{"compound": "F-terminated monoclinic HfO2(001) (7.6 bridging F/nm²)", "system": "Mo atom (bonded to 6 F, and to O of the surface) of intact adsorbed MoF6, surface concentration Γ = 0.95 nm⁻²", "method": "PBEsol ΔSCF on r2SCAN+rVV10 geometries", "remark": "its lab check passed, but had no case like this; one of several forms of this termination; the surface is metastable, as it has a lower form; partly dissociated, with a bond stretched by over 18%; its calibration, in a metal, may not carry over; at best metastable, as a reacted form is lower; less sure, as electrons probably drifted into a level that the hole pulls down; functionals disagree widely; less sure for a transition metal in a compound", "Mo 3d5/2 binding energy (referenced to the vacuum level of the adsorbate-free surface, calibrated to one measured line) [eV]": 240.43}
{"compound": "Mo(110) with one threefold-site O atom per two top-layer Mo atoms (2×1 periodicity)", "system": "surface Mo atom (bonded to 2 O and 10 Mo, and to N of the adsorbate; 1.0 Å below the adsorbate-free surface's top heavy atom) beside reacted Hf(NEtMe)4 (split into C9H24HfN3 (on Mo and O) and C3H8N (on Mo)), surface concentration Γ = 0.55 nm⁻²", "method": "RPBE ΔSCF on r2SCAN+rVV10 geometries", "remark": "its lab check passed, but had no case like this; other products may be lower", "binding energy of the Mo 3d5/2 photoemission line (zero at the Fermi level, calibrated using one measured line) [eV]": 228.34, "Mo 3d5/2 binding energy shift relative to the substrate peak [eV]": 0.44}